crystal & system & method & ⁶⁹Ga quadrupolar coupling constant C$_Q$ [MHz] & net spin within the atom's Voronoi cell [electrons] \\
\hline
hexagonal gallium mononitride & In–vacancy complex (In$_\text{Ga}$–V$_\text{Ga}$), charge 0, spin 3/2, about Cs symmetry, nucleus: Ga with 4 N at 1.92 to 1.95 Å, 3.88 Å from the atom with the most spin, mean of 2 alike & DD-PBE0 on HSE06 geometries & 9.61 & -0.004 \\